First-principles data

Calculations on a Zn atom (neighbours O at 1.94, 1.99, 2.02 and 2.07 Å; H at 1.67 Å; nearest metal Ga at 2.91 Å; 1.67 Å from the defect) at interstitial H (charge 0; as H on metal; nearest metals Zn at 1.7 Å, Zn at 1.7 Å, Ga at 3.0 Å, Zn at 3.3 Å and In at 3.4 Å) in amorphous InGaZnO4 of low density (5.53 g/cm³) with LAK on r²SCAN geometries (remark: a learned potential made the glass; the structure isn't a minimum in HSE06; the isotropic part lacks core polarization; this form is never the stable one in HSE06) yield an a_iso(⁶⁷Zn) of -7.4 MHz, a ⁶⁷Zn hyperfine principal value (smallest in magnitude) of -15.6 MHz, a ⁶⁷Zn HFC tensor principal value of intermediate magnitude of 16.0 MHz and a ⁶⁷Zn hyperfine coupling Azz (largest-magnitude principal value) of -22.7 MHz.